At the r2SCAN level, a Cd dopant on a Na site in NaBTiO4 (I-4, #82) (1 in 5) shows a computed widest gap near the Fermi level of 3.373 eV and a computed gap between filled and empty levels of 0.473 eV.
At the MACE-MPA-0 (machine-learned potential) level, CuZr4C2N (R-3m, #166) shows a formation energy of -0.93 eV per atom.
According to SCAN+rVV10, RbCsH2Cl4 (I422, #97) has a computed band gap of 6.06 eV.
According to WC, ZnSe has a computed widest gap near the Fermi level of 1.141 eV and a computed gap between filled and empty levels of 1.141 eV. In the lab, it shows a band gap of 2.8 eV (bulk).
At the r2SCAN level, a neutral In vacancy in Li2InGaSe4 (I-4) (40-atom cell) shows a mean outward shift of the defect site's first shell of neighbours of -0.580 Å and a largest shift of a host atom of 0.786 Å.
According to BEEF-vdW, the (101) surface of TiV3 (P4/nmm) (8.7 Å film) (remark: doubtful: it includes the strain energy of another functional's geometry) has a surface energy of 2.41 J/m².
According to PET-OMat-S (machine-learned potential), CsAgBr3 (I4/mmm) has a volume of 35.1 Å³ per atom.
According to optB86b-vdW, Sb4TeSe3Br4 (P3m1, #156) has a formation energy of -0.55 eV per atom.
At the r2SCAN+rVV10 level, a CrV11(010) slab (Cmmm, #65) (6.3 Å film) shows a surface energy of 2.97 J/m².
At the rev-vdW-DF2 level, an ultrathin sheet of AuPS2 (Pm, #6) (1 layer) shows a cleavage energy of 0.34 J/m².
At the r2SCAN level, NiCoRu2 (P-6m2, #187) shows a density of states within about 0.4 eV of the Fermi level of 1.069 states/eV per atom, a spin polarisation near the Fermi level of 12.79 % and a largest spin moment on one atom of 1.699 μB.
According to HISS, the (110) surface of Co2NiGa3 (P4/mmm) (3.9 Å film) has a density of states within about 0.2 eV of the Fermi level of 0.282 states/eV per atom, a spin polarisation near the Fermi level of -8.54 % and a largest spin moment on one atom of 1.870 μB.
According to TM, Ni8LaCa2Sr (R3m, #160) (remark: doubtful: it includes the strain energy of another functional's geometry) has a formation energy of -0.08 eV per atom.
At the r2SCAN level, VZnSc2O6 (P1, #1) shows a lattice constant a of 5.157 Å, a lattice constant b of 5.196 Å and a lattice constant c of 5.539 Å.
According to vdW-DF-C09, a Sn6CuAu3Pd2(110) slab (C2/m, #12) (12.3 Å film) has a work function of 4.36 eV.
According to r2SCAN+rVV10, rock-salt NbC (Fm-3m) has a density of states within about 0.4 eV of the Fermi level of 0.352 states/eV per atom.